DFT results

Within r2SCAN+rVV10//rev-vdW-DF2, the reaction Pt(CH3)2(cod)* + O* → Pt(CH3)2* + cyclo[CH(O)CH2CH2CHCHCH2CH2CH]* on Pt(111) (cod: 1,5-cyclooctadiene) (remark: this method puts whole depositions too far uphill) is found to have a reaction energy with each species adsorbed separately of -0.24 eV.
Within RPBE on r2SCAN geometries, Zn on C's site in HfC [Fm-3m] (remark: not checked against measurements) is found to have a solution energy of Zn relative to bulk Zn and diamond of 3.71 eV.
Interstitial N in HfZrO4 [Pc] (net spin 0 μB at charge +1 and 1 μB at charge 0) was studied in HISS (remark: a lower electronic state was found; one vibration describes it poorly; such values missed their lab check), where its Huang–Rhys factor in charge state +1, starting from the geometry of charge state 0 equals 27, its effective phonon energy ħΩ in charge state +1, along the +1/0 configuration coordinate equals 72 meV, its Huang–Rhys factor in charge state 0, starting from the geometry of charge state +1 equals 100 and its effective phonon energy ħΩ in charge state 0, along the +1/0 configuration coordinate equals 36 meV.
Within r2SCAN on r2SCAN+rVV10 geometries, a C atom (bonded to H and 2 C; C-C 1.38 to 1.42 Å) of intact adsorbed HfCp(NMe2)3 on bare β-Si3N4(0001) (coverage 0.67 per nm²) (remark: the surface is metastable, as it has a lower form; partly dissociated, with a bond stretched by over 18%; at best metastable, as a reacted form is lower; less sure, as electrons probably drifted into a level that the hole pulls down) is found to have a q_Bader(C) with the core hole (hole charge included) of -1.21 e and a number of electrons gained by the adsorbate on core-hole formation from Bader analysis, which overestimates the charge transfer of 0.29.